Computed values

- Al substituting for Si at the Σ5 (310)[001] symmetric tilt grain boundary in fluorite CoSi2, boundary loaded with 1.12 solute atoms per nm²: RPBE (remark: not checked against measurements; a lower structure may exist) E_seg at the most stable site vs. the same site type in bulk CoSi2 (negative if bound) -0.51 eV